Calculated properties

With harmonic transition-state theory on r2SCAN+rVV10//rev-vdW-DF2, we obtain for the surface reaction RuCl4(ads) + AlH3(ads) → AlH3Cl(ads) + RuCl3(ads) on Al-terminated RuAl(100) (remark: the same calculation in rev-vdW-DF2 missed its lab check on barriers; a bond is so stretched that an adsorbate may be little more than its pieces) a log10 of the backward rate constant in site⁻¹ s⁻¹ at 300 °C and unit coverages of 2.3.

With ωB97M-V/SMD//B3LYP-D4, we obtain for the splitting of GeH$_{2}$(SiH$_{3}$)-SiH$_{3}$ (model cluster for SiGe) at its Ge–Si bond by the OH⁻ anion together with the N(CH$_{3}$)$_{4}$⁺ cation in aqueous medium (3 further explicit waters, etchant at 1 mol/L, its parts already together, direct path with no adduct) (remark: this method missed its lab check) a Gibbs free energy of the reactant complex relative to the separated reactants at 25 °C of 24.7 kJ mol⁻¹, a ΔG of the intermediate vs. separated reactants (bond broken, new group bound to the center, 25 °C) of 100.5 kJ mol⁻¹, a relative Gibbs energy of TS2 (hydrogen transfer, 25 °C, separated reactants as zero) of 115.1 kJ mol⁻¹ and a relative Gibbs energy of the post-reaction complex (25 °C, separated reactants as zero) of 16.1 kJ mol⁻¹.

With r2SCAN+rVV10, we obtain for the reaction O-H* + HfCl4 → O-HfCl3* + HCl at a full inhibitor layer of acetic acid (bound by AcOH + OH* → C2H3O2* + H2O; 0.7 per nm²) on methylated amorphous SiO$_{2}$ with 2.8 Si-CH$_{3}$/nm² and 1.4 OH/nm² (model of SiOCH) (1.45 nm² cell) (remark: one patch of a glass that a learned potential made; the slab may have a lower form) a TS bond length of the reacting H–Cl pair of 1.38 Å, a TS bond length of the reacting Hf–O pair of 2.01 Å, a TS bond length of the reacting O–H pair of 1.50 Å and a TS bond length of the reacting Hf–Cl pair of 2.83 Å.

Calculations on the gas-phase reaction Al(N(CH3)2)2(EtCp) → Al(N(CH3)2)(EtCp) + N(CH3)2 with CCSD(T)//PBE0-D3(BJ) (remark: not checked against measurements) yield a ΔH_298K of reaction of 359.6 kJ mol⁻¹.

With ωB97X-D3(BJ), we obtain for gaseous SrBr2⁻ (doublet, anion of: strontium dibromide) an energy of zero-point vibrations of 0.027 eV.

Calculations on the superlattice extrinsic stacking fault on (1 1 1) with displacement vector 1/3[-1 -1 2] on each of two planes in L12 Al3Lu with PBEsol + Landauer transport (remark: the same calculation in r2SCAN missed its lab check on pure metals' clean boundaries) yield a specific resistance of 0.924 fΩ m², an average reflection probability R of 34.8 % and a Landauer G/A of 0.3765 ×10¹⁵ S/m².

With r2SCAN+rVV10, we obtain for one In atom on free-standing monolayer GaS with one S vacancy in the upper face (where it lands from below) (remark: this method missed its lab check) a signed height from the midplane of the layer, positive above of -4.45 Å.

Calculations on CF$_{3}$COOH → CF$_{3}$CO$_{2}$ + H (gas phase) (parent molecule: trifluoroacetic acid) with B2GP-PLYP-D3(BJ)//ωB97X-D3(BJ) (remark: not checked against measurements) yield a bond dissociation energy (BDE) at 0 K of 4.68 eV.